DFT results

[DFT-r2SCAN] tungsten mononitride (#221), nitrogen-site indium (InN) (remark: not checked against measurements): defect formation energy of dissolved In, chemical potentials set by bulk In and N2 = 5.57 eV
[r²SCAN on HSE06 geometries] BN (F-43m), Zn on B's site, charge +1, spin 1, about C3v symmetry, nucleus: B with 4 N at 1.56 to 1.57 Å, 2.78 Å from the atom with the most spin, mean of 6 alike: nuclear quadrupole coupling constant of ¹¹B = -0.09 MHz, Voronoi atomic spin population ρ = -0.002 electrons
[DFT-r2SCAN] Co atom dissolved interstitially in amorphous Zn2SiO4, charge -1, Fermi level at mid-gap, mean over cells' lowest sites (remark: not checked against measurements; a learned potential made the glass): dissolution energy relative to bulk Co = 2.94 eV, solution energy (atomic Co reference) = -1.69 eV
[r²SCAN+rVV10 on r²SCAN geometries] elemental rhodium (#225), cleavage along a (111) plane doped with Zn at Rh sites, 4.0 Zn per nm² or 1 per 4 primitive cells of the plane, neutral cell, cut between atomic planes 2.19 Å apart (remark: not checked against measurements; r2SCAN probably overstates the clean faces' magnetism): change in unrelaxed cleavage energy per Zn atom with respect to the pristine crystal = -0.39 eV, maximum traction under rigid separation (estimated at the r2SCAN peak-traction opening) = 35.1 GPa, peak traction change Δσ_max/σ_max,0 relative to the pure crystal (estimated at the r²SCAN peak opening) = -5.4 %
[HSE06-D3(BJ)//r²SCAN+rVV10] fluorinated In2O3(111) surface of the bixbyite phase at a F coverage of 3.4 nm⁻², reaction In* + F* + CH3COOH(g) → In(CH3COO)* + HF(g) at a top In atom (originally bonded to 3 O and 3 F), 1.78 nm² cell (remark: not checked against measurements; a state may be metastable): ligand-uptake reaction energy = -0.26 eV
[DFT-HSE06] C interstitial near the interface of SiO2 on both c-plane faces of 4H-SiC (model no. 3), 1.5 Å into the 4H-SiC from interface 1, the Si face, (0001), of 4H-SiC against SiO2, bonded to 2 C + 1 Si at charge +2, bonded to 1 C + 3 Si at charge -2 (remark: one site in one model; the defect moves or rebonds away from this site; its depth differs with its charge; this method missed its lab check; includes rebonding): optical charge-transition level from charge +2 to +1, relative to the 4H-SiC VBM = 1.28 eV, lattice relaxation energy following the vertical +2 → +1 transition = 0.98 eV, mass-weighted atomic displacement on charge capture or emission, ΔQ (+2/+1) = 13.7 amu^½ Å
[optB88-vdW//rev-vdW-DF2] reaction SiH2Cl2* → SiH2Cl* + Cl* on Si-terminated PtSi(011) (axes b < a < c) precovered with 6.3 Cl per nm², 1.58 nm² cell (remark: not checked against measurements; the surface itself rearranges; the layer rearranges into a higher form than its reference, and a lower one may exist): energy change of the surface reaction, each species adsorbed on its own = 0.66 eV
[harmonic transition-state theory on RPBE//rev-vdW-DF2] CH3CH(CH3)OH* → CH3CH(CH2)OH* + H* on Mo(110) precovered with 5.3 I/nm², 1.12 nm² cell (remark: the barrier may be too high, as the path starts above the reactants' lowest state; may be too fast, as any rise to the separated fragments isn't counted; the reactant is unbound in this method, so this means little): decadic logarithm of the forward rate coefficient in s⁻¹ at 200 °C = -2.2, decadic logarithm of the forward rate coefficient in s⁻¹ at 300 °C = 0.3, decadic logarithm of the forward rate coefficient in s⁻¹ at 400 °C = 2.0
[transition-state theory on r²SCAN+rVV10] dimerized Si(100)-(2×1), θ(H) = 1 ML, one H on every dimer atom, reaction Si-H* + VOCl3 → Si-VOCl2* + HCl (ligand exchange on a hydrogen-ended surface), 1.18 nm² cell (remark: not checked against measurements): log10 k_ads→TS (k in s⁻¹) at 300 °C = 1.2, log10 k_ads→TS (k in s⁻¹) at 400 °C = 2.9
[TASK on r²SCAN geometries] InN:Si (P6₃mc) with [Si] = 4.5×10²⁰ cm⁻³ (1.39% of In sites), periodic array of neutral dopants, at the undoped r2SCAN lattice, no spin-orbit coupling (remark: the same calculation in HSE06 missed its lab check): Drude effective mass in the c direction of the dopant-free host with the same number of electrons in rigid bands = 0.288 mₑ, in-plane (⊥ c) electron optical mass for the rigid-band host at equal carrier concentration = 0.318 mₑ
[r²SCAN+rVV10] hydroxylated monoclinic ZrO2(001), with 7.5 bridging OH per nm², after replacing 3.7 OH per nm² by F, 1.07 nm² cell (remark: from a provisional projection): initial-state average ICOHP of the back bonds to O left unbroken, for surface Zr that gains 1 added F neighbors = -4.35 eV, ⟨ICOHP⟩ of intact Zr–O backbonds, after modification, surface Zr with 1 added F = -4.36 eV
[DFT-r2SCAN] amorphous Ga-Zn oxide (Ga:Zn = 1:1), O atom (bonded to 1 Ga and 2 Zn at 1.80 to 1.97 Å), defect-free, quenched sample 8 (remark: such values missed their lab check; a learned potential made the glass): oxygen-17 quadrupolar coupling C_Q = 4.85 MHz, asymmetry parameter of the nuclear quadrupole interaction = 0.51
[DFT (LDA)] In2SeTe2 quintuple layer of α-In2Se3 type (Te-In-Te-In-Se from the top), the polar form is the one with its fourfold metal below, in a form with sixfold metals and the middle anion off-centre, on its own relaxed lattice (remark: not checked against measurements; rough, as the gap is nearly or fully closed; the gap closes away from the polar form, so it's sensitive to the k-mesh): relative energy with respect to the polar structure = -60.35 meV per 5-atom cell
[LAK + Landauer transport] Si at the Σ13 (510)[001] symmetric tilt grain boundary in fcc Al, substituting for Al, 2.46 solute atoms per nm² (remark: the same calculation in r2SCAN missed its lab check on pure metals' clean boundaries; may not be converged): ΔγGB (specific resistance change from the clean GB) = -0.016 fΩ m², resistance–area product (RA) = 0.289 fΩ m², mean electron reflection probability = 29.2 %, area-normalized Landauer conductance = 1.012 ×10¹⁵ S/m²
[r²SCAN+rVV10 on r²SCAN geometries] titanium trialuminide (#139), (100) cleavage, D022 structure, cut between atomic planes 1.91 Å apart, with Ti and Al outermost on both sides (remark: not checked against measurements; r2SCAN probably overstates the clean faces' magnetism): relaxed cleavage energy (sum over both faces, 1×1 cell) = 4.29 J m-2, unrelaxed work of separation (both surfaces combined) = 4.31 J m-2, maximum traction under rigid separation (estimated at the r2SCAN peak-traction opening) = 26.3 GPa
[DFT-HSE06] MgO (Fm-3m), B on Mg's site next to a vacancy of O, charge 0, spin 1/2, about Cs symmetry, nucleus: O with 5 Mg at 1.98 to 2.06 Å, 2.75 Å from the atom with the most spin: p-projected spin magnetization within the atom's PAW sphere = 0.010 electrons